At the PBEsol ΔSCF on HSE06 geometries level, a Si atom (bonded to 1 O at 1.67 Å and 3 N at 1.69 to 1.71 Å; 1.6 Å from the defect's centre; 1.4 Å into the amorphous Si2N2O from the interface) at an N vacancy (charge +1; 0.7 Å into the amorphous Si2N2O from the interface) in a stack of Si2N2O layer on the (001) surface of silicon (remark: atoms' shifts narrowly missed their lab check; one small model of the interface; atoms move off their sites; the frozen core made Si's shifts 12% too large in test molecules) shows a core-level Si 2p binding-energy shift (relative to the same atom without the defect) of 0.47 eV, an initial-state part of the Si 2p shift (relative to the same atom without the defect) of 0.40 eV and a final-state (screening) part of the Si 2p shift (relative to the same atom without the defect) of 0.07 eV.